First-principles data

formula & symmetry & functional & excess of the least direct gap over the band gap by DD-r2SCANH [eV] \\
\hline
rhombohedral perovskite cesium germanium tribromide & - & DD-r²SCANH with spin-orbit coupling & 0.00 \\
LaBO3 & Pnma & DD-r²SCANH with spin-orbit coupling & 0.01 \\
AgBiS2 & Fd-3m & DD-r²SCANH with spin-orbit coupling & 0.63 \\
Ba₂AsI & R3̄m & DD-r²SCANH with spin-orbit coupling & 0.00 \\
ramsdellite titania & Pnma & DD-r²SCANH & 0.14 \\
SrGa₂Ge₂O₈ & P2₁/c & DD-r²SCANH with spin-orbit coupling & 0.00 \\
thallium(I) selenite & Cm & DD-r²SCANH with spin-orbit coupling & 0.00 \\
Rb₂MgSiO₄ & Cmc2₁ & DD-r²SCANH with spin-orbit coupling & 0.03 \\
CsNaO & P2₁/c & DD-r²SCANH with spin-orbit coupling & 0.00 \\
ordered Cd₀.₇₅Zn₀.₂₅Te & I4̄2m & DD-r²SCANH with spin-orbit coupling & 0.00 \\
Ba₂HgWO₆ & R3̄ & DD-r²SCANH with spin-orbit coupling & 0.63 \\
sodium trifluorostannate & P6₃mc & DD-r²SCANH with spin-orbit coupling & 0.24 \\
Rb₂AuAs & Cmcm & DD-r²SCANH with spin-orbit coupling & 0.00 \\
RaPb2F6 & Immm & DD-r²SCANH with spin-orbit coupling & 0.58 \\
TlSrPS₄ & Pnma & DD-r²SCANH with spin-orbit coupling & 0.00 \\
Li₇TaO₄F₄ & I4/mmm & DD-r²SCANH with spin-orbit coupling & 0.16 \\
demicheleite-(Cl) (bismuth sulfide chloride) & - & DD-r²SCANH with spin-orbit coupling & 0.09 \\
palmierite-type strontium orthovanadate & - & DD-r²SCANH with spin-orbit coupling & 0.20 \\
LiSb(CO₃)₂ & R3̄ & DD-r²SCANH with spin-orbit coupling & 0.13 \\
NaSnCl3 & R3c & DD-r²SCANH with spin-orbit coupling & 0.02 \\
zinc(II) selenide & - & DD-r²SCANH with spin-orbit coupling & 0.00 \\
TiMoO2(PO4)2 & C2/c & DD-r²SCANH with spin-orbit coupling & 0.08 \\
cesium hexachlorohafnate & P6₃mc & DD-r²SCANH with spin-orbit coupling & 0.00 \\
KNa2CuO2 & I4mm & DD-r²SCANH with spin-orbit coupling & 0.49 \\
La₂NI₂Br & Ibam & DD-r²SCANH with spin-orbit coupling & 0.00 \\
TlAl₃(BO₃)₄ & R32 & DD-r²SCANH with spin-orbit coupling & 0.19 \\
lutetium oxyhydride & F4̄3m & DD-r²SCANH with spin-orbit coupling & 0.55 \\
CuCd2AlTe4 & I-42m & DD-r²SCANH with spin-orbit coupling & 0.00 \\
YAgS₂ & R3̄m & DD-r²SCANH with spin-orbit coupling & 0.30 \\
Pb₃I₂Cl₄ & R3̄m & DD-r²SCANH with spin-orbit coupling & 0.00 \\
NaSnN & P6₃mc & DD-r²SCANH with spin-orbit coupling & 0.28 \\
rubidium hexafluorotantalate & R3̄ & DD-r²SCANH with spin-orbit coupling & 0.02 \\